O vacancy with added 2 H near the interface of orthorhombic Hf0.5Zr0.5O2(100) on amorphous SiO2, d = 0.7 Å from interface 1, in the o-Hf0.5Zr0.5O2 region; DFT-r2SCAN (remark: one site in one model; a metastable level in HSE06; the same calculation in HSE06 missed its lab check); defect charge transition energy (+2/+1) above the valence band edge of orthorhombic Hf0.5Zr0.5O2: 4.22 eV; defect charge transition energy (+1/0) above the valence band edge of orthorhombic Hf0.5Zr0.5O2: 2.75 eV